{"compound": "triclinic Si3Ge5O16", "space_group": "P1, triclinic", "system": "under 1.5 GPa pressure", "method": "PBEsol+D3", "electron effective mass [m_e]": 0.44}
{"compound": "monoclinic GaScN2", "space_group": "Cm, monoclinic", "method": "DFT-r2SCAN", "calculated minimum direct band gap [eV]": 1.275}
{"compound": "rhombohedral Bi6O8Te", "space_group": "R-3, rhombohedral", "method": "GW (G₀W₀@HSE06)", "calculated bandgap [eV]": 2.97}
{"compound": "rhombohedral lanthanum orthochromite", "system": "-1.5% (10-10) biaxial strain", "method": "DFT-PBEsol", "calculated minimum direct band gap [eV]": 1.352, "observed": "unstrained LaCrO3 (orthorhombic, Pnma): optical gap = 3.4 eV (optical measurement)"}
{"compound": "Hg2ZnSb2", "space_group": "P3m1", "system": "-1% biaxial strain in the (0001) plane", "method": "TM", "average volume per atom [Å³/atom]": 24.7}
{"compound": "trigonal dizirconium carbide", "space_group": "P-3m1, trigonal", "system": "lattice fixed to that of Ti2C", "method": "DFT-PBEsol", "B0 [GPa]": 247}
{"compound": "tetragonal Fe3Ta2Zr", "space_group": "P4/mmm, tetragonal", "method": "DFT-PBEsol", "near-Fermi-level density of states (DOS, window half-width ≈ 0.2 eV) [states/eV per atom]": 0.778, "spin polarisation of the electronic states near the Fermi level [%]": 60.21, "Voigt–Reuss–Hill shear modulus [GPa]": 65.66, "Hill-averaged Young's modulus [GPa]": 178.2, "single-crystal elastic constant C11 [GPa]": 332.4, "single-crystal elastic constant C12 [GPa]": 152.3}
{"compound": "BeO", "space_group": "P42/mnm", "method": "GLLB-SC", "orientationally averaged effective hole mass (harmonic average) [m_e]": 1.309}
{"compound": "SrLiTeF", "space_group": "P4/nmm", "method": "DFT-PBEsol", "remark": "without LO-TO splitting", "ω_max(Γ) [1/cm]": 389}
{"compound": "monoclinic SnHfSe4", "space_group": "C2/m, monoclinic", "system": "lattice fixed to that of HfSnS4", "method": "r²SCAN+D3(BJ)", "remark": "doubtful", "near-Fermi-level density of states (DOS, window half-width ≈ 0.2 eV) [states/eV per atom]": 0.162}
{"compound": "orthorhombic CdFeMn", "space_group": "Pnma, orthorhombic", "method": "DFT-PBEsol", "ρ [g/cm³]": 8.566, "average nearest-neighbor distance ⟨dNN⟩ [Å]": 2.578, "a-axis lattice constant [Å]": 4.785, "b-axis lattice constant [Å]": 4.470, "lattice constant c [Å]": 8.093, "⟨d⟩ from the Cd site to its 12 NNs [Å]": 2.760}
{"compound": "tetragonal GaPd4Pt4", "space_group": "I4/mmm, tetragonal", "method": "MACE-MPA-0 (machine-learned potential)", "average volume per atom [Å³/atom]": 15.3}